First-principles data

1. a-In-Ga-O (cation ratio In:Ga = 1:1), O atom (bonded to 1 In and 2 Ga; 2.60 Å from the defect) at an O vacancy with one H 4.3 Å away (charge -1; as H on metal; the missing O was bonded to 1 In and 2 Ga; the metals nearest to the vacant site are Ga at 1.6 Å, Ga at 1.7 Å, In at 1.8 Å, Ga at 2.7 Å and Ga at 4.2 Å): r2SCAN (remark: such values missed their lab check; a learned potential made the glass; metals trap two of the electrons, and in HSE06 such forms are almost never as stable as charge +1) ¹⁷O quadrupolar coupling constant C_Q 4.54 MHz, quadrupole asymmetry parameter η 0.37
2. amorphous multicomponent oxide with In, Ga and Zn cations in a mole ratio of 2:3:1, O atom (bonded to 1 In, 1 Ga and 1 Zn; to 2 In, 1 Ga and 1 Zn without the defect; 3.46 Å from the defect) at an O vacancy (charge +2; the missing O was bonded to 3 In and 1 Ga; nearest metals In at 2.4 Å, In at 2.4 Å, In at 2.5 Å, Ga at 2.6 Å and Ga at 2.6 Å): LAK on r2SCAN geometries (remark: such values missed their lab check; a learned potential made the glass; includes a lasting rearrangement of the glass) ¹⁷O quadrupolar coupling constant C_Q -4.47 MHz
3. a-In-Ga-O (cation ratio In:Ga = 3:1), O atom (bonded to 4 In at 2.14 to 2.37 Å), defect-free, quenched sample 6: r2SCAN (remark: such values missed their lab check; a learned potential made the glass) ¹⁷O quadrupolar coupling constant C_Q 2.18 MHz, quadrupole asymmetry parameter η 0.60
4. a-Ga-Zn-O (cation ratio Ga:Zn = 5:1), O atom (bonded to 3 Ga; 1.91 Å from the defect) at an O vacancy (charge 0; the missing O was bonded to 3 Ga; nearest metals Ga at 1.2 Å, Ga at 1.7 Å, Ga at 2.6 Å, Ga at 3.1 Å and Ga at 3.1 Å): r2SCAN (remark: such values missed their lab check; a learned potential made the glass; includes a lasting rearrangement of the glass) ¹⁷O quadrupolar coupling constant C_Q 5.55 MHz, quadrupole asymmetry parameter η 0.49
5. amorphous multicomponent oxide with In, Ga and Zn cations in a mole ratio of 3:1:2, O atom (bonded to 1 In and 2 Ga; 3.45 Å from the defect) at interstitial H (charge -1; as a hydroxyl; nearest metals Ga at 2.3 Å, In at 2.6 Å, In at 2.8 Å, In at 2.8 Å and Ga at 3.0 Å): r2SCAN (remark: such values missed their lab check; a learned potential made the glass; it may ionize in a larger cell; metals trap two of the electrons, and in HSE06 such forms are almost never as stable as charge +1) ¹⁷O quadrupolar coupling constant C_Q 5.19 MHz, quadrupole asymmetry parameter η 0.28
6. amorphous multicomponent oxide with In, Ga and Zn cations in a mole ratio of 2:1:3, O atom (bonded to 4 In and 1 Zn at 2.10 to 2.53 Å), defect-free, quenched sample 7: HSE06 on r2SCAN geometries (remark: such values missed their lab check; a learned potential made the glass) ¹⁷O quadrupolar coupling constant C_Q -0.91 MHz
7. a-In-Ga-O (cation ratio In:Ga = 2:1), O atom (bonded to 2 In and 2 Ga at 1.89 to 2.27 Å), defect-free, quenched sample 3: r2SCAN (remark: such values missed their lab check; a learned potential made the glass; the sign means little, as η is near 1) ¹⁷O quadrupolar coupling constant C_Q 3.16 MHz, quadrupole asymmetry parameter η 0.93
8. a-In-Ga-O (cation ratio In:Ga = 1:2), O atom (bonded to 3 Ga; 2.16 Å from the defect) at an O vacancy (charge +2; the missing O was bonded to 1 In and 2 Ga; nearest metals Ga at 1.7 Å, Ga at 2.0 Å, In at 2.5 Å, Ga at 3.0 Å and Ga at 3.0 Å): LAK on r2SCAN geometries (remark: such values missed their lab check; a learned potential made the glass) ¹⁷O quadrupolar coupling constant C_Q 5.26 MHz
9. a-In-Zn-O (cation ratio In:Zn = 1:5), O atom (bonded to 3 In and 1 Zn; 3.15 Å from the defect) at an O vacancy (charge +2; the missing O was bonded to 3 In and 1 Zn; nearest metals In at 2.3 Å, In at 2.4 Å, In at 2.7 Å, Zn at 2.8 Å and Zn at 3.2 Å): HSE06 on r2SCAN geometries (remark: such values missed their lab check; a learned potential made the glass) ¹⁷O quadrupolar coupling constant C_Q -2.55 MHz
10. a-In-Zn-O (cation ratio In:Zn = 2:1), O atom (bonded to 4 In; 2.46 Å from the defect) at an O vacancy with one H 3.8 Å away (charge -1; as H on metal; the missing O was bonded to 3 In and 1 Zn; the metals nearest to the vacant site are Zn at 1.8 Å, In at 1.8 Å, In at 2.2 Å, Zn at 2.9 Å and In at 3.2 Å): HSE06 on r2SCAN geometries (remark: such values missed their lab check; a learned potential made the glass; it may ionize in a larger cell; metals trap two of the electrons, and in HSE06 such forms are almost never as stable as charge +1) ¹⁷O quadrupolar coupling constant C_Q 2.84 MHz
11. a-In-Zn-O (cation ratio In:Zn = 1:1), O atom (bonded to 3 In and 1 Zn; 3.65 Å from the defect) at interstitial H (charge -1; as a hydroxyl; nearest metals In at 2.5 Å, In at 2.7 Å, In at 2.8 Å, In at 2.8 Å and In at 3.1 Å): LAK on r2SCAN geometries (remark: such values missed their lab check; a learned potential made the glass; it may ionize in a larger cell; metals trap two of the electrons, and in HSE06 such forms are almost never as stable as charge +1; the sign means little, as η is near 1) ¹⁷O quadrupolar coupling constant C_Q -1.76 MHz
12. a-Ga-Zn-O (cation ratio Ga:Zn = 1:2), O atom (bonded to 1 Ga and 2 Zn; 3.42 Å from the defect) at an O vacancy holding one H (charge -1; as H on metal; the missing O was bonded to 3 Ga; nearest metals Ga at 1.5 Å, Ga at 1.9 Å, Ga at 2.0 Å, Zn at 2.5 Å and Zn at 3.4 Å): r2SCAN (remark: such values missed their lab check; a learned potential made the glass; it may ionize in a larger cell; metals trap two of the electrons, and in HSE06 such forms are almost never as stable as charge +1) ¹⁷O quadrupolar coupling constant C_Q 5.31 MHz, quadrupole asymmetry parameter η 0.79
13. a-In-Zn-O (cation ratio In:Zn = 1:2), O atom (neighbours Zn at 2.01 Å (which has 4 O), Zn at 2.01 Å (5 O), In at 2.14 Å (6 O), In at 2.22 Å (6 O); 3.49 Å from the defect) at an O vacancy holding one H (charge +1; as H on metal; the missing O was bonded to 2 In and 2 Zn; nearest metals Zn at 1.9 Å, In at 2.1 Å, In at 2.2 Å, Zn at 2.7 Å and Zn at 3.4 Å): HSE06 on r2SCAN geometries (remark: such values missed their lab check; a learned potential made the glass; includes a lasting rearrangement of the glass) ¹⁷O quadrupolar coupling constant C_Q 1.91 MHz, quadrupole asymmetry parameter η 0.30
14. amorphous multicomponent oxide with In, Ga and Zn cations in a mole ratio of 3:2:1, O atom (bonded to 3 In at 2.08 to 2.27 Å), defect-free, quenched sample 7: HSE06 on r2SCAN geometries (remark: such values missed their lab check; a learned potential made the glass) ¹⁷O quadrupolar coupling constant C_Q 4.43 MHz
15. amorphous multicomponent oxide with In, Ga and Zn cations in a mole ratio of 1:4:1, O atom (bonded to 3 Ga; 2.77 Å from the defect) at an O vacancy holding one H (charge -1; as H on metal; the missing O was bonded to 2 Ga and 1 Zn; nearest metals Zn at 1.6 Å, Ga at 1.7 Å, Ga at 1.9 Å, Ga at 3.2 Å and Ga at 3.2 Å): HSE06 on r2SCAN geometries (remark: such values missed their lab check; a learned potential made the glass; metals trap two of the electrons, and in HSE06 such forms are almost never as stable as charge +1) ¹⁷O quadrupolar coupling constant C_Q 6.25 MHz
16. amorphous multicomponent oxide with In, Ga and Zn cations in a mole ratio of 5:1:6, O atom (bonded to 1 In, 1 Ga and 1 Zn; 2.56 Å from the defect) at interstitial H (charge -1; as a hydroxyl; nearest metals Zn at 2.4 Å, Zn at 2.4 Å, In at 2.6 Å, In at 2.7 Å and Ga at 3.1 Å): LAK on r2SCAN geometries (remark: such values missed their lab check; a learned potential made the glass; it may ionize in a larger cell; metals trap two of the electrons, and in HSE06 such forms are almost never as stable as charge +1) ¹⁷O quadrupolar coupling constant C_Q 4.60 MHz
17. a-In-Ga-O (cation ratio In:Ga = 1:5), O atom (bonded to 2 In and 1 Ga; 3.27 Å from the defect) at an O vacancy holding two H (charge +2; as one H on metal and a hydroxyl; the missing O was bonded to 1 In and 2 Ga; nearest metals Ga at 1.8 Å, Ga at 1.9 Å, In at 2.3 Å, Ga at 3.1 Å and Ga at 3.3 Å): HSE06 on r2SCAN geometries (remark: such values missed their lab check; a learned potential made the glass) ¹⁷O quadrupolar coupling constant C_Q 6.39 MHz
18. amorphous In-Ga-Zn oxide (In:Ga:Zn = 2:1:1), O atom (bonded to 1 Ga and 2 Zn; to 1 Ga and 3 Zn without the defect; 3.34 Å from the defect) at an O vacancy (charge +2; the missing O was bonded to 1 In, 2 Ga and 1 Zn; nearest metals Ga at 2.1 Å, Ga at 2.3 Å, In at 2.7 Å, Ga at 3.0 Å and Zn at 3.0 Å): r2SCAN (remark: such values missed their lab check; a learned potential made the glass; includes a lasting rearrangement of the glass) ¹⁷O quadrupolar coupling constant C_Q 5.49 MHz, quadrupole asymmetry parameter η 0.44
19. amorphous Ga-Zn oxide (Ga:Zn = 2:1), O atom (bonded to 2 Ga and 1 Zn; 2.82 Å from the defect) at an O vacancy (charge +2; the missing O was bonded to 2 Ga and 1 Zn; nearest metals Zn at 1.7 Å, Ga at 2.2 Å, Ga at 2.6 Å, Ga at 3.1 Å and Zn at 3.1 Å): r2SCAN (remark: such values missed their lab check; a learned potential made the glass; includes a lasting rearrangement of the glass) ¹⁷O quadrupolar coupling constant C_Q 5.95 MHz, quadrupole asymmetry parameter η 0.49
20. a-In-Zn-O (cation ratio In:Zn = 1:3), O atom (bonded to 4 Zn; 3.18 Å from the defect) at an O vacancy holding two H (charge +2; as one H on metal and a hydroxyl; the missing O was bonded to 4 Zn; nearest metals Zn at 1.9 Å, Zn at 1.9 Å, Zn at 2.1 Å, Zn at 3.2 Å and Zn at 3.4 Å): r2SCAN (remark: such values missed their lab check; a learned potential made the glass) ¹⁷O quadrupolar coupling constant C_Q -2.71 MHz, quadrupole asymmetry parameter η 0.56
21. InGaZnO₄ (amorphous), O atom (bonded to 1 In and 2 Zn; to 1 In and 3 Zn without the defect; 2.93 Å from the defect) at an O vacancy with one H 2.2 Å away (charge -1; as H on metal; the missing O was bonded to 1 Ga and 2 Zn; the metals nearest to the vacant site are Zn at 1.6 Å, Ga at 1.7 Å, Zn at 1.7 Å, Zn at 2.7 Å and Zn at 3.3 Å): r2SCAN (remark: such values missed their lab check; a learned potential made the glass; it may ionize in a larger cell; metals trap two of the electrons, and in HSE06 such forms are almost never as stable as charge +1) ¹⁷O quadrupolar coupling constant C_Q 5.30 MHz, quadrupole asymmetry parameter η 0.64
22. amorphous multicomponent oxide with In, Ga and Zn cations in a mole ratio of 3:1:1, O atom (bonded to 1 In and 2 Ga; 2.70 Å from the defect) at an O vacancy with one H 3.9 Å away (charge -1; as H on metal; the missing O was bonded to 2 In and 1 Zn; the metals nearest to the vacant site are Ga at 1.1 Å, Zn at 1.8 Å, Zn at 2.0 Å, In at 3.3 Å and Zn at 3.4 Å): HSE06 on r2SCAN geometries (remark: such values missed their lab check; a learned potential made the glass; it may ionize in a larger cell; metals trap two of the electrons, and in HSE06 such forms are almost never as stable as charge +1) ¹⁷O quadrupolar coupling constant C_Q 6.12 MHz
23. amorphous multicomponent oxide with In, Ga and Zn cations in a mole ratio of 1:3:6, O atom (bonded to 4 Zn; to 5 Zn without the defect; 1.67 Å from the defect) at an O vacancy (charge +2; the missing O was bonded to 1 In and 3 Zn; nearest metals Zn at 2.0 Å, Zn at 2.0 Å, In at 2.4 Å, Zn at 2.5 Å and Zn at 2.9 Å): r2SCAN (remark: such values missed their lab check; a learned potential made the glass) ¹⁷O quadrupolar coupling constant C_Q -2.51 MHz, quadrupole asymmetry parameter η 0.36
24. amorphous In-Zn oxide (In:Zn = 5:1), O atom (bonded to 3 In and 1 Zn; 2.69 Å from the defect) at an O vacancy with one H 3.4 Å away (charge -1; as H on metal; the missing O was bonded to 3 In and 1 Zn; the metals nearest to the vacant site are In at 1.7 Å, In at 2.0 Å, In at 2.4 Å, In at 2.5 Å and Zn at 3.7 Å): LAK on r2SCAN geometries (remark: such values missed their lab check; a learned potential made the glass; the structure isn't a minimum in HSE06; it may ionize in a larger cell; metals trap two of the electrons, and in HSE06 such forms are almost never as stable as charge +1) ¹⁷O quadrupolar coupling constant C_Q -1.59 MHz
25. a-Ga-Zn-O (cation ratio Ga:Zn = 1:5), O atom (bonded to 4 Zn; 3.17 Å from the defect) at an O vacancy (charge +2; the missing O was bonded to 1 Ga and 2 Zn; nearest metals Ga at 1.8 Å, Zn at 2.1 Å, Zn at 2.5 Å, Zn at 3.2 Å and Zn at 3.6 Å): HSE06 on r2SCAN geometries (remark: such values missed their lab check; a learned potential made the glass) ¹⁷O quadrupolar coupling constant C_Q -1.61 MHz
26. In₂O₃ (amorphous), O atom (bonded to 4 In; 2.34 Å from the defect) at interstitial H (charge +1; as a hydroxyl; nearest metals In at 2.5 Å, In at 2.6 Å, In at 2.6 Å, In at 3.0 Å and In at 3.4 Å): HSE06 on r2SCAN geometries (remark: such values missed their lab check; a learned potential made the glass; the sign means little, as η is near 1) ¹⁷O quadrupolar coupling constant C_Q -1.30 MHz